Simulation summary

According to r2SCAN+rVV10, the reaction O-H* + Hf(MeCp)2Me(OMe) → O-Hf(MeCp)2Me* + MeOH (Hf(MeCp)2Me(OMe) = methoxo(methyl)bis(methylcyclopentadienyl)hafnium) at a full inhibitor layer of butylphosphonic acid (bound by BuPO3H2 + OH* → PC4H10O3* + H2O; 3.4 per nm²) on a-SiO$_2$ (4.1 OH/nm²) (1.45 nm² of surface per supercell) (remark: not checked against measurements; a spectator ligand has slipped on or left its metal; one patch of a glass that a learned potential made; the slab has a lower form) has a final-state energy with products adsorbed, relative to reactants at infinite separation of 2.30 eV.
At the ωB97M-V//PBE0-D3(BJ) level, the gas-phase reaction NiF2 → NiF + F (remark: the program warned about an electronic state) shows a ΔH$_r$(T = 298 K) of 484.6 kJ mol⁻¹.
According to ωB97X-D3(BJ), gaseous IrCp(C2H4)(CO)⁺ (doublet, cation of: carbonyl(cyclopentadienyl)(ethylene)iridium) has a shortest centre–ligand Ir–C bond distance of 1.909 Å, a maximum centre-to-ligand Ir–C distance of 2.247 Å, a C-Ir-C2H4 angle of 94 degrees, a ∠C–Ir–Cp of 131 degrees and a C2H4-Ir-Cp angle of 130 degrees.
According to r2SCAN + SOC, L12 LuPt$_3$ (r²SCAN geometry) has a ρ₀λ product (constant mean free path approximation) of 11.2 ×10⁻¹⁶ Ω m².
According to r2SCAN + one-dimensional multiphonon theory with HSE06 coupling, the H-N pair ($\mathrm{H_{i}}$–$\mathrm{N_{i}}$) in m-hafnium oxide (total magnetic moment 0 μB for q = 0 and 1 μB for q = -1) (remark: one charge is never the lowest (negative U); from an extrapolated curve; other routes probably dominate; such values missed their lab check badly, and real capture can be far faster) has a direct MPE electron capture cross section at 300 K (initial charge 0) of 1.2e-21 cm².
According to DD-PBE0 on HSE06 geometries, the Mg-vacancy pair ($\mathrm{Mg_{Zn}}$–$\mathrm{v_{Zn}}$) in wurtzite zinc oxide (P6$_3$mc) (charge -1, spin 1/2, about Cs symmetry, nucleus: Zn with 4 O at 1.96 to 1.99 Å, 4.81 Å from the atom with the most spin, mean of 2 alike) (remark: the sign means little, as η is near 1) has a zinc-67 nuclear quadrupole coupling constant (NQCC) of -3.45 MHz.
According to r2SCAN+rVV10 on rescaled rev-vdW-DF2 geometries, Ga_Al in RuAl(110) (Al/Ru-terminated, site depth 4.2 Å) (remark: the same calculation in rev-vdW-DF2 missed its lab check on pure metals; the slab may have a lower magnetic state) has a ΔE$_{sub}$ (Ga from GaH$_3$(g) − 3/2 H$_2$(g), Al to Al(s)) of -0.86 eV.
According to r2SCAN+rVV10, an unsupported 5-cation-layer ZrO$_2$ (111) slab cleaved from the cubic Fm-3m phase (at -3% biaxial strain, bare, held to its symmetry) (remark: not checked against measurements) has a total energy of the uncleaved crystal at matching strain relative to that of undeformed monoclinic bulk (space group P21/c) of 200.0 meV per cation.
At the r2SCAN+rVV10 level, tetragonal ZrO$_2$ in P42/nmc with Al at 12.5% and Ti at 6.25% of the cation sites and O vacancies at 3.12% of the O sites for charge neutrality (fully relaxed, single Zr$_{26}$Al$_4$Ti$_2$O$_{62}$ SQS) (remark: not checked against measurements) shows a smallest pseudocubic lattice constant of 5.037 Å, an intermediate edge length of the pseudocubic cell of 5.055 Å and a longest pseudocubic axis of 5.206 Å.
According to r2SCAN, a Zn atom (bonded to 4 O; 3.35 Å from the defect) at an O vacancy holding one H (charge +1; as H on metal; the missing O was bonded to 2 In and 1 Zn; nearest metals Zn at 1.8 Å, In at 2.1 Å, Zn at 2.7 Å, In at 2.7 Å and Zn at 2.9 Å) in a-InZnO (In:Zn = 1:3) (remark: such values missed their lab check; a learned potential made the glass; includes a lasting rearrangement of the glass) has a ⁶⁷Zn quadrupolar coupling constant C_Q of -22.0 MHz and a η$_Q$ of 0.82.
According to r2SCAN, ruthenium (Ru) (P6$_3$/mmc) (under uniaxial tension along [0001], all other stress components relaxed) (remark: past the first instability in r2SCAN) has a lateral strain ε$_{lat}$ parallel to [2$\bar{1}$$\bar{1}$0] at 7.5% axial extension of -1.4 %, a lateral strain ε$_{lat}$ parallel to [2$\bar{1}$$\bar{1}$0] at 10% axial extension of -1.7 %, a lateral strain ε$_{lat}$ parallel to [2$\bar{1}$$\bar{1}$0] at 12.5% axial extension of -2.0 %, a lateral strain ε$_{lat}$ parallel to [2$\bar{1}$$\bar{1}$0] at 15% axial extension of -2.4 %, a lateral strain ε$_{lat}$ parallel to [2$\bar{1}$$\bar{1}$0] at 17.5% axial extension of -2.8 % and a lateral strain ε$_{lat}$ parallel to [2$\bar{1}$$\bar{1}$0] at 20% axial extension of -3.2 %.
According to r2SCAN+rVV10, MoOF4 adsorbed on a full inhibitor layer of acetylacetone (enol) (bound by Hacac → C5H7O2* + ½ H2; 3.3 per nm²), less one molecule per cell, on clean Mo(110) (1.54 nm² of surface per supercell) has a shortest oxygen–molybdenum distance, from the molecule to the surface of 2.09 Å, a shortest fluorine–molybdenum distance, from the molecule to the surface of 2.02 Å, a height of the precursor Mo atom above the topmost heavy atom of the undisturbed layer of -0.6 Å and a net molecular charge in the adsorbed state (Bader partitioning) of -1.62 e.
According to ωB97M-V//ωB97X-D3(BJ), gaseous TiHCl2 (name: dichlorohydridotitanium) (remark: not checked against measurements) has a vertical ionization energy of 9.29 eV, an EA_v of 1.55 eV, an adiabatic electron affinity (EA_a) of 1.90 eV and a VDE of the anion of 2.25 eV.
At the PBE0-D3(BJ)/SMD//B3LYP-D4 with 12 explicit outer waters level, the aqueous complexation of [Cu(H$_2$O)$_4$]⁺ by C$_4$H$_5$NO$_4$²⁻ yielding [Cu(C$_4$H$_5$NO$_4$)(H$_2$O)]⁻ + 3 H$_2$O (ligand, in any protonation state: L-aspartate) (remark: the same calculation in ωB97M-V/SMD missed its lab check; the method's mean absolute error on like measurements is 2.2 log units) shows a log K for binding at 25 °C of 10.9.
According to r2SCAN with semicore states, an O atom (bonded to 1 In and 3 Zn at 1.94 to 2.20 Å) in a-InGaZnO (In:Ga:Zn = 4:2:3) (no defects, quench #1) (remark: such values missed their lab check; a learned potential made the glass) has a ¹⁷O quadrupole coupling constant (C_Q) of -2.22 MHz.
According to r2SCAN+rVV10, hexafluorobutadiene adsorbed on bare Co(0001) (coverage 1.19 per nm², intact) has a shortest bond from adsorbate C to surface Co of 1.91 Å, a largest-magnitude change in C-C bond length on adsorption (signed) of 0.138 Å and a maximum adsorption-induced C–F bond length change of 0.072 Å.
At the r2SCAN level, an O atom (bonded to 2 In and 2 Ga; 3.71 Å from the defect) at an O vacancy holding one H (charge -1; as H on metal; the missing O was bonded to 4 In; nearest metals In at 2.0 Å, In at 2.1 Å, In at 2.2 Å, In at 2.8 Å and Ga at 3.3 Å) in a-InGaO (In:Ga = 1:2) (remark: such values missed their lab check; a learned potential made the glass; metals trap two of the electrons, and in HSE06 such forms are almost never as stable as charge +1) shows a ¹⁷O quadrupole coupling constant (C_Q) of 3.08 MHz and a η$_Q$ of 0.30.
At the scalar-relativistic r2SCAN level, the isolated neutral Sc–Ag diatomic system (lowest state identified, negative values mean the silver end is negative) shows a dipole moment at R = 0.6 Å of -4.10 D, a dipole moment at R = 0.7 Å of -3.07 D, a dipole moment at R = 0.8 Å of -3.13 D, a dipole moment at R = 0.9 Å of -3.76 D, a dipole moment at R = 1 Å of -4.47 D and a dipole moment at R = 1.1 Å of -5.00 D.
According to rev-vdW-DF2, the elementary step Al(CH$_3$)Cl* + * → AlCl* + CH$_3$* on Al-terminated Al$_3$Ti(110) has an aluminum-carbon distance in the activated complex (bond being broken) of 2.56 Å, a ν‡ (magnitude of the imaginary frequency, fixed slab) of 75 cm^-1, a net adsorbate charge at the transition state from Bader analysis of -0.86 e and a zero-point vibrational energy correction to the forward reaction barrier of -0.01 eV.
According to ωB97M-V//ωB97X-D3(BJ), the gas-phase dissociation Mg(SMe)2⁺ → Mg(SMe) + SMe⁺ (remark: not checked against measurements) has a dissociation energy D_0 of 3.94 eV.
At the r2SCAN level, Zr-doped Σ3 (112)[1$\bar{1}$0] symmetric tilt grain boundary of fcc Cu (ground-state solute position, one solute per 0.63 nm² of boundary) shows a nearest Cu neighbor distance of the Zr solute of 2.59 Å, a net Bader charge of the Zr solute of 1.62 e and a Zr solute Voronoi volume of 14.5 Å³.
At the HSE06 at r2SCAN's lattice level, Mg on Si's site next to interstitial O in 4H-SiC (P63mc) (4H polytype, charge -2, C1 symmetry) shows an O–C bond length at the defect of 1.404 Å.
At the RPBE level, the (123) twin boundary in C54 TiSi2 (with a the shortest axis and c the longest) (remark: not checked against measurements; a lower structure may exist) shows a grain boundary energy of 1.424 J/m2.
At the PBEsol on r2SCAN+rVV10 geometries level, perovskite-phase SrTiO$_3$ with Ba occupying 3 of the Sr sites in 4 formula units (lowest arrangement found, (001) film at +3% biaxial strain, space group Pmm2, pseudocubic axes a ≤ b) (remark: this method missed its lab check; for one orientation of the dopants) shows a high-frequency dielectric constant along a of 5.37, an electronic dielectric constant ε$_∞$ along b of 5.37 and a clamped-ion dielectric constant in the c direction of 5.99.